DFT results

At the DFT (r2SCAN) level, L21 AlMnRh2 shows a volume per atom of 13.6 Å³/atom. At the optB88-vdW level, the thallium cadmium indium iodide TlCdInI6 [P312] shows a volume per atom of 41.9 Å³/atom. At the mTASK level, GeLu2MoO8 [I-4] (remark: doubtful) shows a mh* (harmonic average over directions) of 4.421 m₀. According to optB88-vdW, Fe3Cu4Ga intermetallic [P4/mmm] (on the lattice of Fe3Co4Ga) has a total magnetic moment per atom of 0.92 μ_B/atom. At the LAK level, HfPt2Ni intermetallic [P4/mmm] shows a near-Fermi-level density of states (DOS, window half-width ≈ 0.4 eV) of 0.213 states/eV per atom. According to DFT (LDA), GeSi2 [P-3m1] has a theoretical minimum direct energy gap of 1.077 eV. According to r²SCAN+D3(BJ)-ATM, Mg2GeSiN4 [I-4] has a volume per atom of 11.0 Å³/atom. At the PET-OMat-S (machine-learned potential) level, Co2GeS4 [I-42m] (remark: doubtful: it relaxed to a cell whose proportions differ from the given one's by over 8%) shows a volume per atom of 19.0 Å³/atom. At the DFT (LDA) level, SrNbOsGa intermetallic [F-43m] shows a theoretical minimum direct energy gap of 0.536 eV. At the hybrid DFT (HSE06) level, the tin lead silicide Sn8PbSi [I-4] shows a theoretical band-gap energy of 0.00 eV. According to DFT (PBEsol), the sodium magnesium cadmium arsenide Na2MgCdAs2 [P-4m2] has a volume per atom of 22.9 Å³/atom. At the HISS level, V5Ni intermetallic [Cmmm] (at 6 GPa) shows a volume per atom of 12.1 Å³/atom. According to DFT (PBEsol), AsIn4Sb3 [Amm2] (remark: without LO-TO splitting) has a highest-frequency Γ mode without LO–TO splitting of 194 cm^-1. At the OFR2 level, PdNiAuIn intermetallic [Pmmm] (-2% biaxial strain in the (001) plane) shows a near-Fermi-level density of states (DOS, window half-width ≈ 0.2 eV) of 0.282 states/eV per atom, a strain energy per atom of 9.458 meV atom⁻¹ and a mean in-plane stress σ∥ (positive = tensile) of -4.963 GPa. At the DFT (r2SCAN) level, LaCu2Ga3 intermetallic [P6/mmm] (+0.8% biaxial strain in the (10-10) plane) shows a lowest zone-center optical phonon frequency (negative if imaginary) of 86.73 cm^-1. At the DFT (LDA) level, TiPtIn intermetallic [P6_3/mmc] shows a formation energy of -0.62 eV/atom. At the v2-sregTM level, Ba2Ag2AsBi [P-6m2] shows a near-Fermi-level density of states (DOS, window half-width ≈ 0.2 eV) of 0.057 states/eV per atom. At the PET-OMat-S (machine-learned potential) level, H2Lu2SeTe [P-6m2] (1 + 1 superlattice) shows a volume per atom of 17.0 Å³/atom. According to hybrid DFT (HSE06), the rubidium lithium zinc sulfide RbLiZnS2 [C2/c] has a theoretical band-gap energy of 3.85 eV. According to hybrid DFT (HSE06), Pt2Pd2Zn intermetallic [C2/m] has a volume per atom of 14.8 Å³/atom. At the MACE-MPA-0 (machine-learned potential) level, LaAgSi [I41md] shows a polycrystalline shear modulus in the Voigt-Reuss-Hill approximation of 30.49 GPa, a Hill Young's modulus EH of 78.56 GPa, an elastic constant C11 of 99.83 GPa, an elastic constant C12 of 39.22 GPa, an elastic constant C13 of 40.54 GPa and an elastic constant C33 of 117.6 GPa. At the PET-MAD-S 1.6 (machine-learned potential) level, the aluminum indium arsenide Al3In2As5 [Imm2] shows a θD^el of 306.7 K. At the DFT (LDA) level, GeSn3Te4 [R3m] shows a volume per atom of 29.2 Å³/atom. According to SOGGA, HfCu intermetallic [P4/nmm] has a θD^el of 298.0 K. According to DFT (PBEsol), F3Na3O3W [R3] (+1.2% uniaxial strain along [0001]) has a volume per atom of 13.5 Å³/atom. According to DFT (LDA), Ag3RbSeTe [P3m1] has an elastic constant C33 of 15.01 GPa, an elastic constant C44 of 15.50 GPa, an ω_max(Γ) of the simulation cell of 264.7 cm^-1, a Hill-averaged Poisson ratio of 0.259, a longitudinal sound velocity vl (polycrystalline) of 2.385 km s⁻¹ and a speed of sound (shear waves, polycrystal) of 1.360 km s⁻¹. According to DFT (PBEsol), KNaCaSn intermetallic [F-43m] has a mh* (harmonic average over directions) of 0.289 m₀, a polycrystalline shear modulus in the Voigt-Reuss-Hill approximation of 16.24 GPa, a Hill Young's modulus EH of 39.22 GPa, an elastic constant C11 of 39.93 GPa and an elastic constant C12 of 13.53 GPa. At the DFT (LDA) level, Zr2ZnIn intermetallic [Pmmm] shows a near-Fermi-level density of states (DOS, window half-width ≈ 0.2 eV) of 0.690 states/eV per atom and a Fermi-surface average of vF of 3.859 10⁵ m/s. According to DFT (r2SCAN), MoPt2Au2 intermetallic [P-3m1] (+1% uniaxial strain along [1-100]) has a lowest zone-center optical phonon frequency (negative if imaginary) of 25.89 cm^-1. According to PET-OMat-S (machine-learned potential), the lead calcium telluride Pb4CaTe5 [I4/mmm] has a polycrystalline shear modulus in the Voigt-Reuss-Hill approximation of 19.19 GPa, a Hill Young's modulus EH of 49.25 GPa, an elastic constant C11 of 61.72 GPa, an elastic constant C12 of 39.28 GPa, an elastic constant C13 of 11.54 GPa and an elastic constant C33 of 92.74 GPa. At the TASK level, CdSSe5Zn5 [Cm] (+3.6% shear strain between [001] and [010]) shows a theoretical minimum direct energy gap of 2.814 eV. According to M06-SX, O4PtSe [I-4] (on the lattice of PtSO4) has a theoretical minimum direct energy gap of 4.009 eV.